DFT results

We ran r2SCAN+U+rVV10 on Tl2Ni(H2P2O7)2·2H2O in #2 and found that its bulk modulus K is 26 GPa.
When BaSr2Hf2O7 in #139 is calculated with r²SCAN, the bulk modulus K is 145 GPa.
When PdZrTe2 in #156 is calculated with r2SCAN+rVV10, the bulk modulus K is 39 GPa.
When Sc4C2SbSe in #187 is calculated with r²SCAN, the bulk modulus K is 114 GPa.
When C22H34N2Ni2O20 in #2 is calculated with r2SCAN+rVV10, the bulk modulus K is 31 GPa.
When MoNi6Ga in #123 is calculated with r²SCAN, the bulk modulus K is 226 GPa.
We ran r2SCAN+U on AlVO3 in #2 and found that its bulk modulus K is 239 GPa.
We ran r2SCAN+rVV10 on Y5Sn2Sb2 in Cmce and found that its bulk modulus K is 66 GPa.
We ran r²SCAN on La3ZrPd12 in #123 and found that its bulk modulus K is 130 GPa.
We ran r2SCAN+rVV10 on La4Bi2O in I4/mmm and found that its bulk modulus K is 66 GPa.
When Sn2Se3S in #2 is calculated with r2SCAN+rVV10, the bulk modulus K is 31 GPa.
We ran r2SCAN+U on InCrF6 in #148 and found that its bulk modulus K is 30 GPa.